formula; symmetry; theory; DOS effective mass md* of the conduction band [m₀]; conduction band effective density of states Nc at room temperature [per cm³]; E_CB2 − E_CB1 [eV]; hole effective mass [m₀]; hole DOS effective mass [m₀]; NV (300 K) [per cm³]
Rb2PH; Pnma; r2SCAN+rVV10; 0.33; 4.7e+18; 0.60; 3.7; 8.1; 5.8e+20